DFT results

| Formula | Case | Theory | Remark | Zn 1s XPS binding energy shift (initial-state approximation) referenced to the mean of all Zn sites in the defect-free film [eV] | Zn 1s binding energy shift in the initial-state approximation, relative to the same atom without the defect [eV] |
|---|---|---|---|---|---|
| amorphous InGaZnO<sub>4</sub> generated with a cooling rate of 270 K/ps | Zn atom (bonded to 3 O and 1 H; to 4 O without the defect; 1.72 Å from the defect) at an O vacancy holding one H (charge -1; as H on metal; the missing O was bonded to 2 In and 2 Zn; nearest metals Zn at 1.7 Å, Zn at 1.9 Å, In at 2.7 Å, In at 2.7 Å and Ga at 3.2 Å) | r²SCAN | not checked against measurements; a learned potential made the glass; metals trap two of the electrons, and in HSE06 such forms are almost never as stable as charge +1; includes a lasting rearrangement of the glass; without the cell's charged background, about 0.2 eV higher per unit of positive charge; with the core hole its sign may differ | 0.65 | 0.70 |